First-principles data

## Ba2RhNi2 (No. 166)
r²SCAN results
formation energy: -0.12 eV atom⁻¹

## Ni3Sn4 (R-3m)
GGA-PBEsol results
formation energy: -0.27 eV atom⁻¹
expt.: Ni3Sn4 (phase not stated): formation enthalpy = -168 kJ/mol (298 K, nominal composition Ni0.42Sn0.58, tin solution calorimetry)

## TiRh2Al3 (No. 123)
LDA results
remark: doubtful: it includes the strain energy of another functional's geometry
formation energy: -0.86 eV atom⁻¹

## Ce3UB3C5 (No. 25)
SevenNet-0 (machine-learned potential) results
formation energy: -0.40 eV atom⁻¹

## YHfPt4Ga2 (No. 187)
GGA-PBEsol results
formation energy: -1.02 eV atom⁻¹

## B2NP (No. 115)
PET-OMat-S (machine-learned potential) results
formation energy: -0.39 eV atom⁻¹

## LuScCl4Br2 (C2)
PET-MAD-S 1.6+D3(BJ) (machine-learned potential) results
formation energy: -2.47 eV atom⁻¹

## LuPtAl (No. 62)
MACE-MPA-0 (machine-learned potential) results
formation energy: -1.20 eV atom⁻¹

## VZn5Pt3 (Imm2)
vdW-DF2 results
remark: doubtful: it includes the strain energy of another functional's geometry
formation energy: -0.29 eV atom⁻¹

## Ca3Mg2Al7 (No. 12)
HSE results
remark: doubtful: it includes the strain energy of another functional's geometry
formation energy: -0.23 eV atom⁻¹

## Al3In5P8 (No. 12)
PET-OMat-S (machine-learned potential) results
formation energy: -0.04 eV atom⁻¹

## BaPdAlSi2 (No. 119)
r2SCAN+rVV10 results
remark: doubtful: it includes the strain energy of another functional's geometry
formation energy: -0.57 eV atom⁻¹

## Hf2MnIn (No. 123)
r²SCAN results
formation energy: -0.15 eV atom⁻¹

## Ta3WCo6 (No. 1)
r²SCAN results
formation energy: 0.01 eV atom⁻¹

## Zr6MnIn2 (No. 189)
PET-OMat-S (machine-learned potential) results
formation energy: -0.22 eV atom⁻¹

## KAgInCl6 (No. 5)
PET-OMAD-S (machine-learned potential) results
formation energy: -1.08 eV atom⁻¹

## Ti4IrRh (No. 123)
GGA-PBEsol results
formation energy: -0.68 eV atom⁻¹

## sillimanite (Al2SiO5) (Pnma)
WC results
remark: doubtful: it includes the strain energy of another functional's geometry
formation energy: -2.96 eV atom⁻¹
expt.: formation enthalpy = -2587.8 kJ/mol (sillimanite, 298 K)

## ZrTiPdIn (No. 99)
r²SCAN results
formation energy: -0.43 eV atom⁻¹

## In3Ga2P5 (C2)
PET-OMat-S+D3(BJ) (machine-learned potential) results
formation energy: -0.27 eV atom⁻¹

## Ta3Nb3B8 (P-1)
PET-MAD-S 1.6 (machine-learned potential) results
formation energy: -0.85 eV atom⁻¹

## ScAlInTe4 (No. 74)
r²SCAN results
formation energy: -0.74 eV atom⁻¹

## TlSO2F (No. 11)
r²SCAN results
formation energy: -1.48 eV atom⁻¹

## Rb2NaIrBr6 (P-3m1)
HSE results
formation energy: -1.36 eV atom⁻¹

## Hg2GePbP4 (No. 82)
MACE-MPA-0 (machine-learned potential) results
formation energy: 0.16 eV atom⁻¹

## Ba4As2S (No. 227)
WC results
remark: doubtful: it includes the strain energy of another functional's geometry
formation energy: -1.28 eV atom⁻¹

## Fe2Co5Ni3 (P3m1)
GGA-PBEsol results
formation energy: 0.03 eV atom⁻¹

## Hf2VSe3Te3 (Cm)
r2SCAN+D3(BJ) results
formation energy: -1.02 eV atom⁻¹

## YTaN2O (No. 26)
optB86b-vdW results
remark: doubtful: it includes the strain energy of another functional's geometry
formation energy: -2.16 eV atom⁻¹

## hR24-WB3
r2SCAN+SOC results
formation energy: -0.30 eV atom⁻¹

## Y3ScAl4O12 (No. 6)
HSE results
formation energy: -3.46 eV atom⁻¹

## PdIrTe3 (Cmc21)
HSE results
remark: doubtful: it includes the strain energy of another functional's geometry
formation energy: -0.43 eV atom⁻¹